Computed values

[PBEsol] alpha-B (R-3m), at 7.5 GPa: polycrystalline shear modulus in the Voigt-Reuss-Hill approximation = 216.9 GPa, isotropic Young's modulus in the Voigt–Reuss–Hill (VRH) scheme = 503.1 GPa, elastic stiffness constant C11 = 526.3 GPa, elastic stiffness constant C12 = 131.1 GPa, elastic stiffness constant C13 = 62.27 GPa; vs observed: B (phase not stated) at ambient pressure: shear modulus = 170 GPa (296 K, fiber), Young's modulus = 390 GPa
[PET-MAD-S 1.6 (machine-learned potential)] Li2PbS3 (Imm2): polycrystalline shear modulus in the Voigt-Reuss-Hill approximation = 15.25 GPa, isotropic Young's modulus in the Voigt–Reuss–Hill (VRH) scheme = 39.44 GPa, ν (Hill average) = 0.293, v_L (polycrystal) = 3.708 km s⁻¹, transverse acoustic velocity v_T in polycrystalline form = 2.007 km s⁻¹, Θ_D (elastic) = 233.8 K
[PET-OMAD-S (machine-learned potential)] NiB (Cmcm): polycrystalline shear modulus in the Voigt-Reuss-Hill approximation = 111.6 GPa, isotropic Young's modulus in the Voigt–Reuss–Hill (VRH) scheme = 294.3 GPa, ν (Hill average) = 0.319, v_L (polycrystal) = 7.555 km s⁻¹, transverse acoustic velocity v_T in polycrystalline form = 3.895 km s⁻¹, Θ_D (elastic) = 653.4 K
[PET-OMat-S (machine-learned potential)] LaYAuZn (F-43m): polycrystalline shear modulus in the Voigt-Reuss-Hill approximation = 20.36 GPa, isotropic Young's modulus in the Voigt–Reuss–Hill (VRH) scheme = 55.12 GPa, elastic stiffness constant C11 = 86.94 GPa, elastic stiffness constant C12 = 50.57 GPa, elastic stiffness constant C44 = 21.96 GPa, ν (Hill average) = 0.353
[PET-OMAD-S (machine-learned potential)] CaAg₂Se₂ (P-3m1): polycrystalline shear modulus in the Voigt-Reuss-Hill approximation = 20.94 GPa, isotropic Young's modulus in the Voigt–Reuss–Hill (VRH) scheme = 55.94 GPa, elastic stiffness constant C11 = 89.46 GPa, elastic stiffness constant C12 = 46.29 GPa, elastic stiffness constant C13 = 40.05 GPa, elastic stiffness constant C33 = 80.28 GPa
[PET-OMat-S (machine-learned potential)] Ba₂Ag₂IBr₅ (Cm): polycrystalline shear modulus in the Voigt-Reuss-Hill approximation = 7.18 GPa, isotropic Young's modulus in the Voigt–Reuss–Hill (VRH) scheme = 19.22 GPa, highest Γ-point phonon frequency of the simulation cell = 140.3 cm⁻¹, mixing enthalpy with respect to C2/m BaAgI₃ and C2/m BaAgBr₃ = 5.622 meV atom⁻¹, ν (Hill average) = 0.339, v_L (polycrystal) = 2.529 km s⁻¹
[PET-OMAD-S (machine-learned potential)] MgCrO₄ (Cmcm): polycrystalline shear modulus in the Voigt-Reuss-Hill approximation = 43.16 GPa, isotropic Young's modulus in the Voigt–Reuss–Hill (VRH) scheme = 106.1 GPa, ν (Hill average) = 0.230, v_L (polycrystal) = 6.195 km s⁻¹, transverse acoustic velocity v_T in polycrystalline form = 3.670 km s⁻¹, Θ_D (elastic) = 526.9 K
[PET-OMat-S (machine-learned potential)] Sc₂Cu₃Ga (R-3m): polycrystalline shear modulus in the Voigt-Reuss-Hill approximation = 47.85 GPa, isotropic Young's modulus in the Voigt–Reuss–Hill (VRH) scheme = 123.4 GPa, elastic stiffness constant C11 = 170.4 GPa, elastic stiffness constant C12 = 59.70 GPa, elastic stiffness constant C13 = 62.12 GPa, elastic stiffness constant C33 = 168.9 GPa
[SevenNet-0 (machine-learned potential)] Ga3PAsSb (Cm): polycrystalline shear modulus in the Voigt-Reuss-Hill approximation = 21.55 GPa, isotropic Young's modulus in the Voigt–Reuss–Hill (VRH) scheme = 56.84 GPa, ν (Hill average) = 0.319, estimated Vickers hardness (empirical correlation) = 3.254 GPa, v_L (polycrystal) = 4.044 km s⁻¹, transverse acoustic velocity v_T in polycrystalline form = 2.086 km s⁻¹
[PET-OMAD-S (machine-learned potential)] Zr₃Ti₃Sn₂Si (P-62m): polycrystalline shear modulus in the Voigt-Reuss-Hill approximation = 56.17 GPa, isotropic Young's modulus in the Voigt–Reuss–Hill (VRH) scheme = 143.6 GPa, elastic stiffness constant C11 = 176.9 GPa, elastic stiffness constant C12 = 69.85 GPa, elastic stiffness constant C13 = 85.62 GPa, elastic stiffness constant C33 = 137.7 GPa
[PBEsol] In₄P₂AsSb (P3m1): polycrystalline shear modulus in the Voigt-Reuss-Hill approximation = 24.38 GPa, isotropic Young's modulus in the Voigt–Reuss–Hill (VRH) scheme = 63.80 GPa, elastic stiffness constant C11 = 89.08 GPa, elastic stiffness constant C12 = 43.49 GPa, elastic stiffness constant C13 = 31.60 GPa, elastic stiffness constant C33 = 108.5 GPa
[SevenNet-0 (machine-learned potential)] NiAuIn (Imma) (remark: doubtful: it relaxed to a cell whose proportions differ from the given one's by over 8%): polycrystalline shear modulus in the Voigt-Reuss-Hill approximation = 33.38 GPa, isotropic Young's modulus in the Voigt–Reuss–Hill (VRH) scheme = 90.12 GPa, ν (Hill average) = 0.350, v_L (polycrystal) = 3.603 km s⁻¹, transverse acoustic velocity v_T in polycrystalline form = 1.732 km s⁻¹, Θ_D (elastic) = 219.5 K
[PET-OMat-S (machine-learned potential)] HfBC (P6₃/mmc): polycrystalline shear modulus in the Voigt-Reuss-Hill approximation = 151.5 GPa, isotropic Young's modulus in the Voigt–Reuss–Hill (VRH) scheme = 372.6 GPa, elastic stiffness constant C11 = 570.3 GPa, elastic stiffness constant C12 = 138.2 GPa, elastic stiffness constant C13 = 156.1 GPa, elastic stiffness constant C33 = 226.0 GPa
[MACE-MPA-0 (machine-learned potential)] Hf2Mo (Cmcm): polycrystalline shear modulus in the Voigt-Reuss-Hill approximation = 49.33 GPa, isotropic Young's modulus in the Voigt–Reuss–Hill (VRH) scheme = 132.9 GPa, ν (Hill average) = 0.347, v_L (polycrystal) = 4.079 km s⁻¹, transverse acoustic velocity v_T in polycrystalline form = 1.976 km s⁻¹, Θ_D (elastic) = 244.2 K
[PET-OMat-S (machine-learned potential)] LaNiSn (P6₃/mmc): polycrystalline shear modulus in the Voigt-Reuss-Hill approximation = 10.64 GPa, isotropic Young's modulus in the Voigt–Reuss–Hill (VRH) scheme = 30.23 GPa, elastic stiffness constant C11 = 95.92 GPa, elastic stiffness constant C12 = 88.43 GPa, elastic stiffness constant C13 = 58.20 GPa, elastic stiffness constant C33 = 54.39 GPa
[SevenNet-0 (machine-learned potential)] Zr₃Ta₂AlC₂ (P3m1): polycrystalline shear modulus in the Voigt-Reuss-Hill approximation = 47.42 GPa, isotropic Young's modulus in the Voigt–Reuss–Hill (VRH) scheme = 126.9 GPa, elastic stiffness constant C11 = 202.9 GPa, elastic stiffness constant C12 = 99.68 GPa, elastic stiffness constant C13 = 93.57 GPa, elastic stiffness constant C33 = 198.0 GPa